First-principles data

When Ge at the Σ3 (112)[1-10] symmetric tilt grain boundary in bcc Mo (substituting for Mo 1.4 Å from the boundary plane, one solute atom per 0.73 nm²) is calculated with DFT-r2SCAN (remark: this method missed its lab check), the segregation energy ΔE_seg from a bulk Mo substitutional site (negative if bound) is -0.26 eV.